Calculated properties

gallium bismuthide in F-43m, no. 216 (same cell size and shape as GaSb) was studied in GGA-PBE, where its polycrystalline shear modulus in the Voigt-Reuss-Hill approximation equals 22.27 GPa, its Young's modulus E in the Hill approximation equals 59.31 GPa, its stiffness matrix element C11 equals 77.61 GPa, its stiffness matrix element C12 equals 49.24 GPa, its stiffness matrix element C44 equals 30.14 GPa and its Poisson's ratio νH in the Hill approximation equals 0.332.
NbSi4C5 in P3m1, no. 156 was studied in PET-OMAD-S (machine-learned potential), where its polycrystalline shear modulus in the Voigt-Reuss-Hill approximation equals 63.83 GPa, its Young's modulus E in the Hill approximation equals 173.5 GPa, its stiffness matrix element C11 equals 392.7 GPa, its stiffness matrix element C12 equals 87.13 GPa, its stiffness matrix element C13 equals 116.5 GPa and its stiffness matrix element C33 equals 428.4 GPa.
Within SevenNet-l3i5 (machine-learned potential), Ca2Sc2CAs2 in P-6m2, no. 187 is found to have a polycrystalline shear modulus in the Voigt-Reuss-Hill approximation of 25.29 GPa, a Young's modulus E in the Hill approximation of 68.02 GPa, a stiffness matrix element C11 of 96.66 GPa, a stiffness matrix element C12 of 66.30 GPa, a stiffness matrix element C13 of 47.79 GPa and a stiffness matrix element C33 of 142.1 GPa.
Within LDA, Pt2NCl in P-4m2, no. 115 is found to have a polycrystalline shear modulus in the Voigt-Reuss-Hill approximation of 16.75 GPa, a Young's modulus E in the Hill approximation of 48.59 GPa, a stiffness matrix element C11 of 233.9 GPa, a stiffness matrix element C12 of 93.35 GPa, a stiffness matrix element C13 of 143.2 GPa and a stiffness matrix element C33 of 279.5 GPa.
Within PET-OMat-S (machine-learned potential), KScTi2O6 in P4/mmm, no. 123 is found to have a polycrystalline shear modulus in the Voigt-Reuss-Hill approximation of 66.65 GPa, a Young's modulus E in the Hill approximation of 177.3 GPa, a stiffness matrix element C11 of 269.9 GPa, a stiffness matrix element C12 of 125.8 GPa, a stiffness matrix element C13 of 102.5 GPa and a stiffness matrix element C33 of 372.5 GPa.
Within PET-OMat-S (machine-learned potential), Sc2YGa2N5 in R3m is found to have a polycrystalline shear modulus in the Voigt-Reuss-Hill approximation of 62.00 GPa, a Young's modulus E in the Hill approximation of 166.9 GPa, a stiffness matrix element C11 of 336.4 GPa, a stiffness matrix element C12 of 129.1 GPa, a stiffness matrix element C13 of 83.65 GPa and a stiffness matrix element C33 of 363.0 GPa.
Within PET-OMat-S (machine-learned potential), tantalum hemicarbide in Fd-3m, no. 227 (remark: doubtful: the cell is unstable against strain in DFT) is found to have a polycrystalline shear modulus in the Voigt-Reuss-Hill approximation of 50.34 GPa, a Young's modulus E in the Hill approximation of 141.0 GPa, a stiffness matrix element C11 of 259.7 GPa, a stiffness matrix element C12 of 225.6 GPa and a stiffness matrix element C44 of 99.83 GPa.
ordered InP0.25Sb0.75 in Cm, no. 8 was studied in PET-MAD-S 1.6 (machine-learned potential), where its polycrystalline shear modulus in the Voigt-Reuss-Hill approximation equals 22.05 GPa and its Young's modulus E in the Hill approximation equals 57.23 GPa.
Li2CdPb in Fm-3m, no. 225 was studied in PET-OMat-S (machine-learned potential), where its polycrystalline shear modulus in the Voigt-Reuss-Hill approximation equals 12.64 GPa, its Young's modulus E in the Hill approximation equals 33.48 GPa, its stiffness matrix element C11 equals 36.70 GPa, its stiffness matrix element C12 equals 29.35 GPa, its stiffness matrix element C44 equals 26.97 GPa and its Poisson's ratio νH in the Hill approximation equals 0.325.
ReCoNiAl in P4mm, no. 99 was studied in SevenNet-l3i5 (machine-learned potential), where its polycrystalline shear modulus in the Voigt-Reuss-Hill approximation equals 73.42 GPa, its Young's modulus E in the Hill approximation equals 202.1 GPa, its stiffness matrix element C11 equals 365.1 GPa, its stiffness matrix element C12 equals 206.8 GPa, its stiffness matrix element C13 equals 248.9 GPa and its stiffness matrix element C33 equals 311.9 GPa.
Within PBE+D3(BJ), ordered AlSb0.25As0.75 in Pmm2, no. 25 is found to have a polycrystalline shear modulus in the Voigt-Reuss-Hill approximation of 37.86 GPa, a Young's modulus E in the Hill approximation of 95.48 GPa, a Poisson's ratio νH in the Hill approximation of 0.261, an estimated Vickers hardness (empirical correlation) of 5.717 GPa and a longitudinal sound speed in the polycrystalline material of 5.491 km/s.
Hf5Nb3N8 in P2/m, no. 10 was studied in PET-OMAD-S (machine-learned potential), where its polycrystalline shear modulus in the Voigt-Reuss-Hill approximation equals 145.7 GPa, its Young's modulus E in the Hill approximation equals 369.5 GPa, its Poisson's ratio νH in the Hill approximation equals 0.268, its longitudinal sound speed in the polycrystalline material equals 6.186 km/s, its transverse elastic wave velocity in the polycrystal equals 3.483 km/s and its elastic Debye temperature θD equals 517.3 K.
Within PET-OMat-S (machine-learned potential), ordered SnS0.5Se0.5 in R-3m, no. 166 is found to have a polycrystalline shear modulus in the Voigt-Reuss-Hill approximation of 22.76 GPa, a Young's modulus E in the Hill approximation of 59.37 GPa, a stiffness matrix element C11 of 81.30 GPa, a stiffness matrix element C12 of 29.23 GPa, a stiffness matrix element C13 of 42.55 GPa and a stiffness matrix element C33 of 64.26 GPa.
TiCoCuAl in Pmmm, no. 47 was studied in MACE-MPA-0 (machine-learned potential), where its polycrystalline shear modulus in the Voigt-Reuss-Hill approximation equals 56.58 GPa, its Young's modulus E in the Hill approximation equals 150.7 GPa, its Poisson's ratio νH in the Hill approximation equals 0.331, its longitudinal sound speed in the polycrystalline material equals 5.967 km/s, its transverse elastic wave velocity in the polycrystal equals 2.997 km/s and its elastic Debye temperature θD equals 425.5 K.
Within rVV10, AlB2N3 in P3m1, no. 156 is found to have a polycrystalline shear modulus in the Voigt-Reuss-Hill approximation of 63.57 GPa, a Young's modulus E in the Hill approximation of 158.3 GPa, a stiffness matrix element C11 of 558.4 GPa, a stiffness matrix element C12 of 118.3 GPa, a stiffness matrix element C13 of 9.35 GPa and a stiffness matrix element C33 of 51.46 GPa.
ordered Sc0.5In0.5N in P4/mmm, no. 123 was studied in MACE-MPA-0 (machine-learned potential), where its polycrystalline shear modulus in the Voigt-Reuss-Hill approximation equals 115.4 GPa, its Young's modulus E in the Hill approximation equals 285.4 GPa, its stiffness matrix element C11 equals 362.9 GPa, its stiffness matrix element C12 equals 75.88 GPa, its stiffness matrix element C13 equals 110.8 GPa and its stiffness matrix element C33 equals 307.0 GPa.
When CdTe (F-43m) is measured, the shear modulus is 14.2 GPa, the Young's modulus is 35.9 GPa (ceramic, 298 K, hot pressed), the C11 is 53.3 GPa (zinc blende), the C12 is 36.8 GPa (298 K) and the C44 is 19.5 GPa. Within r²SCAN, sphalerite-type cadmium telluride is found to have a polycrystalline shear modulus in the Voigt-Reuss-Hill approximation of 14.43 GPa, a Young's modulus E in the Hill approximation of 38.74 GPa, a stiffness matrix element C11 of 52.49 GPa, a stiffness matrix element C12 of 35.29 GPa and a stiffness matrix element C44 of 20.41 GPa.
Within PET-MAD-S 1.6 (machine-learned potential), Ru9Pt in P-6m2, no. 187 is found to have a polycrystalline shear modulus in the Voigt-Reuss-Hill approximation of 140.7 GPa, a Young's modulus E in the Hill approximation of 358.7 GPa, a stiffness matrix element C11 of 466.4 GPa, a stiffness matrix element C12 of 173.6 GPa, a stiffness matrix element C13 of 146.1 GPa and a stiffness matrix element C33 of 527.0 GPa.
ordered Sn0.5Si0.5O2 in P2_1, no. 4 was studied in MACE-MPA-0 (machine-learned potential), where its polycrystalline shear modulus in the Voigt-Reuss-Hill approximation equals 29.37 GPa, its Young's modulus E in the Hill approximation equals 67.23 GPa, its Poisson's ratio νH in the Hill approximation equals 0.144, its longitudinal sound speed in the polycrystalline material equals 4.365 km/s, its transverse elastic wave velocity in the polycrystal equals 2.814 km/s and its elastic Debye temperature θD equals 367.1 K.
Al3P2As in C2221 was studied in PET-MAD-S 1.6 (machine-learned potential), where its polycrystalline shear modulus in the Voigt-Reuss-Hill approximation equals 44.89 GPa, its Young's modulus E in the Hill approximation equals 112.3 GPa, its ω_max(Γ) of the simulation cell equals 440.4 1/cm, its energy relative to the ordered I-4m2 structure equals -1.838 meV/atom, its Poisson's ratio νH in the Hill approximation equals 0.251 and its estimated Vickers hardness (empirical correlation) equals 6.778 GPa.
Zn2GaAl3O8 in R-3m was studied in SevenNet-0 (machine-learned potential), where its polycrystalline shear modulus in the Voigt-Reuss-Hill approximation equals 82.76 GPa, its Young's modulus E in the Hill approximation equals 215.6 GPa, its stiffness matrix element C11 equals 314.2 GPa, its stiffness matrix element C12 equals 123.6 GPa, its stiffness matrix element C13 equals 105.6 GPa and its stiffness matrix element C33 equals 338.9 GPa.
In experiments on KI (Fm-3m), the shear modulus is 6.2 GPa (cubic), the Young's modulus is 15 GPa (polycrystal, 298 K), the C11 is 26.7 GPa (adiabatic), the C12 is 4.3 GPa (adiabatic), the C44 is 3.7 GPa (cubic, single crystal, 298 K) and the Poisson's ratio is 0.3. Within SevenNet-0 (machine-learned potential), potassium iodide in Fm-3m, no. 225 is found to have a polycrystalline shear modulus in the Voigt-Reuss-Hill approximation of 3.05 GPa, a Young's modulus E in the Hill approximation of 8.38 GPa, a stiffness matrix element C11 of 25.55 GPa, a stiffness matrix element C12 of 4.14 GPa, a stiffness matrix element C44 of 0.83 GPa and a Poisson's ratio νH in the Hill approximation of 0.376.
Within MEAM (force field), MnFe2Co in Immm is found to have a polycrystalline shear modulus in the Voigt-Reuss-Hill approximation of 63.36 GPa, a Young's modulus E in the Hill approximation of 170.3 GPa, a Poisson's ratio νH in the Hill approximation of 0.344, a longitudinal sound speed in the polycrystalline material of 5.748 km/s, a transverse elastic wave velocity in the polycrystal of 2.803 km/s and an elastic Debye temperature θD of 414.0 K.
Cs4SnS4 in P-43m, no. 215 was studied in GGA-PBEsol, where its polycrystalline shear modulus in the Voigt-Reuss-Hill approximation equals 7.12 GPa, its Young's modulus E in the Hill approximation equals 18.43 GPa, its stiffness matrix element C11 equals 26.94 GPa, its stiffness matrix element C12 equals 9.00 GPa and its stiffness matrix element C44 equals 6.09 GPa.
Within PET-OMat-S (machine-learned potential), NbInBi in Cc, no. 9 is found to have a polycrystalline shear modulus in the Voigt-Reuss-Hill approximation of 38.02 GPa, a Young's modulus E in the Hill approximation of 97.79 GPa, a Poisson's ratio νH in the Hill approximation of 0.286, a longitudinal sound speed in the polycrystalline material of 3.644 km/s, a transverse elastic wave velocity in the polycrystal of 1.995 km/s and an elastic Debye temperature θD of 229.1 K.
Hg2Zn2S3Se in P3m1 was studied in GGA-PBE, where its polycrystalline shear modulus in the Voigt-Reuss-Hill approximation equals 20.22 GPa, its Young's modulus E in the Hill approximation equals 53.91 GPa, its stiffness matrix element C11 equals 76.25 GPa, its stiffness matrix element C12 equals 40.40 GPa, its stiffness matrix element C13 equals 36.83 GPa and its stiffness matrix element C33 equals 108.6 GPa.
In6GaSb7 in R3m, no. 160 was studied in PET-OMAD-S (machine-learned potential), where its polycrystalline shear modulus in the Voigt-Reuss-Hill approximation equals 21.38 GPa, its Young's modulus E in the Hill approximation equals 55.05 GPa, its stiffness matrix element C11 equals 75.34 GPa, its stiffness matrix element C12 equals 27.42 GPa, its stiffness matrix element C13 equals 25.65 GPa and its stiffness matrix element C33 equals 80.47 GPa.
ordered LuGa0.5Al0.5O3 in R3, no. 146 was studied in GGA-PBEsol, where its polycrystalline shear modulus in the Voigt-Reuss-Hill approximation equals 80.76 GPa, its Young's modulus E in the Hill approximation equals 211.8 GPa, its stiffness matrix element C11 equals 326.8 GPa, its stiffness matrix element C12 equals 152.7 GPa, its stiffness matrix element C13 equals 124.3 GPa and its stiffness matrix element C33 equals 250.1 GPa.
Within GGA-PBE, BiScO3 in P3m1 (on the lattice of LuScO3) is found to have a polycrystalline shear modulus in the Voigt-Reuss-Hill approximation of 42.18 GPa, a Young's modulus E in the Hill approximation of 119.1 GPa, a stiffness matrix element C11 of 282.5 GPa, a stiffness matrix element C12 of 238.7 GPa and a stiffness matrix element C13 of 190.2 GPa.
Within GGA-PBEsol, aluminum phosphide in Pa-3, no. 205 is found to have a polycrystalline shear modulus in the Voigt-Reuss-Hill approximation of 49.66 GPa, a Young's modulus E in the Hill approximation of 124.8 GPa, a stiffness matrix element C11 of 148.4 GPa, a stiffness matrix element C12 of 54.14 GPa and a stiffness matrix element C44 of 51.40 GPa.
Within MACE-MPA-0 (machine-learned potential), LuTaO4 in P1 is found to have a polycrystalline shear modulus in the Voigt-Reuss-Hill approximation of 64.67 GPa, a Young's modulus E in the Hill approximation of 169.4 GPa, an ω_max(Γ) of the simulation cell of 814.4 1/cm, an energy relative to the ordered P2/c structure of 63.93 meV/atom, a Poisson's ratio νH in the Hill approximation of 0.310 and a longitudinal sound speed in the polycrystalline material of 5.086 km/s.
CeYIr6B4 in P6/mmm, no. 191 was studied in MACE-MPA-0 (machine-learned potential), where its polycrystalline shear modulus in the Voigt-Reuss-Hill approximation equals 118.9 GPa, its Young's modulus E in the Hill approximation equals 307.3 GPa, its stiffness matrix element C11 equals 435.1 GPa, its stiffness matrix element C12 equals 144.5 GPa, its stiffness matrix element C13 equals 191.3 GPa and its stiffness matrix element C33 equals 313.4 GPa.